4-layer WS<sub>2</sub> slab with an AbA-CaC-AcA-CbC stacking sequence, site letters run upward through the stack, cations lowercase and anions uppercase by rev-vdW-DF2 with spin-orbit coupling (remark: not checked against measurements) → layer-projected weight of the conduction band minimum (CBM) on layer 1 from the bottom 12 %, layer-projected weight of the conduction band minimum (CBM) on layer 2 from the bottom 38 %, layer-projected weight of the conduction band minimum (CBM) on layer 3 from the bottom 38 %, layer-projected weight of the conduction band minimum (CBM) on layer 4 from the bottom 12 %
4-layer MoS<sub>2</sub> with AbA BcB CaC BcB stacking, site letters run upward through the stack, cations lowercase and anions uppercase by rev-vdW-DF2 with spin-orbit coupling (remark: not checked against measurements) → layer-projected weight of the conduction band minimum (CBM) on layer 1 from the bottom 29 %, layer-projected weight of the conduction band minimum (CBM) on layer 2 from the bottom 39 %, layer-projected weight of the conduction band minimum (CBM) on layer 3 from the bottom 22 %, layer-projected weight of the conduction band minimum (CBM) on layer 4 from the bottom 10 %
a 4-layer stack of MoSe2 in AbA BaB AcA CaC stacking, sites lettered from the bottom, anions in capitals by HSE06 on r²SCAN+rVV10 geometries (remark: not checked against measurements) → layer-projected weight of the conduction band minimum (CBM) on layer 1 from the bottom 21 %, layer-projected weight of the conduction band minimum (CBM) on layer 2 from the bottom 42 %, layer-projected weight of the conduction band minimum (CBM) on layer 3 from the bottom 28 %, layer-projected weight of the conduction band minimum (CBM) on layer 4 from the bottom 10 %
4-layer stack of BN in Ab Bc Ab Ba stacking, site letters run upward through the stack, cations lowercase and anions uppercase by rev-vdW-DF2 with spin-orbit coupling (remark: not checked against measurements) → layer-projected weight of the conduction band minimum (CBM) on layer 1 from the bottom 7 %, layer-projected weight of the conduction band minimum (CBM) on layer 2 from the bottom 47 %, layer-projected weight of the conduction band minimum (CBM) on layer 3 from the bottom 34 %, layer-projected weight of the conduction band minimum (CBM) on layer 4 from the bottom 12 %
a 4-layer stack of H-MoTe2 in AbA BcB CaC BcB stacking, sites lettered from the bottom, anions in capitals by rev-vdW-DF2 with spin-orbit coupling (remark: not checked against measurements) → layer-projected weight of the conduction band minimum (CBM) on layer 1 from the bottom 28 %, layer-projected weight of the conduction band minimum (CBM) on layer 2 from the bottom 39 %, layer-projected weight of the conduction band minimum (CBM) on layer 3 from the bottom 23 %, layer-projected weight of the conduction band minimum (CBM) on layer 4 from the bottom 10 %
4-layer stack of InSe in AbbA BccB CaaC BccB stacking, site letters run upward through the stack, cations lowercase and anions uppercase by rev-vdW-DF2 with spin-orbit coupling (remark: not checked against measurements) → layer-projected weight of the conduction band minimum (CBM) on layer 1 from the bottom 22 %, layer-projected weight of the conduction band minimum (CBM) on layer 2 from the bottom 27 %, layer-projected weight of the conduction band minimum (CBM) on layer 3 from the bottom 28 %, layer-projected weight of the conduction band minimum (CBM) on layer 4 from the bottom 23 %
4-monolayer WSe<sub>2</sub> film stacked AbA, CaC, BcB, CbC from bottom to top, site letters run upward through the stack, cations lowercase and anions uppercase by rev-vdW-DF2 with spin-orbit coupling (remark: not checked against measurements) → layer-projected weight of the conduction band minimum (CBM) on layer 1 from the bottom 8 %, layer-projected weight of the conduction band minimum (CBM) on layer 2 from the bottom 31 %, layer-projected weight of the conduction band minimum (CBM) on layer 3 from the bottom 49 %, layer-projected weight of the conduction band minimum (CBM) on layer 4 from the bottom 12 %